Simulation summary

An O atom (neighbours Ga at 1.84 Å (which has 4 O), Ga at 1.88 Å (4 O), Zn at 1.99 Å (4 O); 2.56 Å from the defect) at an O vacancy holding one H (charge +1; as H on metal; the missing O was bonded to 1 In, 1 Ga and 1 Zn; nearest metals Zn at 1.9 Å, In at 2.1 Å, Ga at 2.7 Å, Zn at 3.4 Å and Zn at 3.4 Å) in low-density non-crystalline InGaZnO4 (mass density 5.53 g/cm³) was studied in r2SCAN (remark: such values missed their lab check; a learned potential made the glass; includes a lasting rearrangement of the glass), where its C_Q(¹⁷O) equals 5.31 MHz and its EFG tensor asymmetry equals 0.10.